formula & symmetry & case & functional & result \\
\hline
Zr₂Ge & I4/mcm & (103) facet & DFT-r2SCAN & workfunction 3.59 eV \\
ordered Mg₀.₂₅Zn₀.₇₅O & Cm & - & B3LYP & formation enthalpy -2.00 eV per atom \\
ordered Mg₀.₁₂₅Cd₀.₈₇₅O & P-6m2 & - & DFT-HSE06 & calculated electronic band gap 1.20 eV \\
NaSrAs & P-62m & - & DFT-r2SCAN & r2SCAN phonon thermal conductivity in the a direction at 300 K from Boltzmann transport theory 2.30 W/(m K); κph(300 K) parallel to b from the Peierls–Boltzmann equation at the r²SCAN level 2.30 W/(m K); r2SCAN BTE lattice thermal conductivity along c at 300 K 3.06 W/(m K); κ-weighted median phonon MFP (r2SCAN, BTE, 300 K) 19.0 nm; average lattice thermal conductivity κL at 300 K without isotope scattering (Boltzmann transport equation, r2SCAN) 2.56 W/(m K); four-phonon scattering fraction for heat-carrying modes at 300 K from the Boltzmann transport equation with r2SCAN 9.6 % \\
HfTe5 & Cmcm & - & r2SCAN, with independent particles & thin-film extinction coefficient (k) at λ = 365 nm 1.76; optical constant n of the film at a wavelength of 365 nm 2.58 \\
Sc4Zn & I4/mmm & wavelength: 633, thickness: 10 & PBEsol, from the optical spectrum & conduction-electron plasma energy 2.77 eV \\
Ni5Ge & Cmmm & start: r²SCAN & G₀W₀@r2SCAN & majority-to-minority spin ratio of the inelastic mean free path of 2 eV electrons in the G₀W₀ approximation 2.6 \\
TlAlF4 & C2/c & (100) surface & DFT-r2SCAN & VBM depth below vacuum 6.36 eV \\
K₂NaTiOF₅ & I4mm & - & DFT-r2SCAN & net magnetization 0.00 Bohr magnetons per atom \\
Hf₂ZnN & P6₃/mmc & - & Meep, on r2SCAN & contrast for dense lines and spaces on the mask 98.8 %; mask-induced best-focus difference between two pitches 6.1 nm \\
YSc₂S₃ & P-3m1 & - & linear response in r2SCAN & dimensionless e-ph coupling constant 0.80 \\
MgCuSb & Pnma & - & DFT-HSE06 & calculated electronic band gap 0.00 eV \\
Ag2BeSiSe4 & I-4 & (121) surface & DFT-r2SCAN & surface formation energy 0.41 J m-2 \\
Ho₃Cd₈ & R-3m & (11-20) facet & DFT-r2SCAN & surface formation energy 1.02 J m-2 \\
TiTe₃ & P2₁/m & (100) facet & r2SCAN+rVV10 & workfunction 4.61 eV \\
La₃In₅O₁₂ & Ia-3d & - & r2SCAN0 & ion-clamped dielectric constant 3.75; lowest zone-center optical phonon frequency 71 1/cm; maximum zone-center phonon frequency with LO-TO splitting 689 1/cm \\
YHfPt6 & P4/mmm & - & DFT-r2SCAN & modulus of rigidity 92 GPa; elastic modulus 241 GPa \\
Ag₂CdSiTe₄ & I-42m & - & r2SCAN with independent particles and HSE06's gap & polarization anisotropy of the absorption onset 0.25 eV; independent-particle electronic dielectric constant 8.57; photovoltaic efficiency limit for an absorber thickness of 500 nm 29.7 %; abs. coeff. (589 nm) 9.57 per μm \\
Hf₃As₂ & Pnma & - & DFT-r2SCAN & current spin polarization (I_maj − I_min)/(I_maj + I_min) 0.00 %; ωp,min over all directions 1.92 eV; largest principal value of the plasma frequency tensor 2.59 eV; ρλ figure of merit 34.0 10⁻¹⁶ Ω m²; minimum ρλ over the transport axes 29.8 10⁻¹⁶ Ω m²; worst-axis ρλ product 37.9 10⁻¹⁶ Ω m² \\
Nb₂MoB₂ & P4/mbm & (301) facet & DFT-r2SCAN & workfunction 4.12 eV \\
Al2Sn4O11 & P-1 & - & r2SCAN+rVV10, Reuss's bound at 300 K & r2SCAN Reuss-averaged bulk modulus at 300 K 153.3 GPa \\
Ca₂Sb₂O₇ & Fd-3m & - & Boltzmann equation in the hybrid HSE06 & coherence (tunnelling) conductivity normalised to total κL at 300 K (HSE06 + BTE) 4.40 %; ratio of maximum to minimum directional lattice thermal conductivity at 300 K from the Boltzmann transport equation with HSE06 1.00; lowest principal lattice thermal conductivity (LTC) at 300 K from an HSE06 phonon BTE calculation 11.04 W/(m K); mean phonon Γ/ω (HSE06, 300 K) 1.2 %; average lattice thermal conductivity at 300 K (HSE06) 11.04 W/(m K) \\
Li₂Tl₂GeTe₄ & Ibam & temperature: 600, bands: hse06, carriers: electrons, doping: 19 & phonons at Γ and the response to a field (r2SCAN+rVV10) & low-frequency dielectric constant used as input to AMSET 19.2; effective PO phonon energy ħω_PO 9 meV \\
KPd₂Pb₂ & C2/m & - & r2SCAN, for the best-conducting or the mean polarisation & lowest plasmon excitation energy (polarization-averaged or polarized along the best-conducting direction) 9.06 eV \\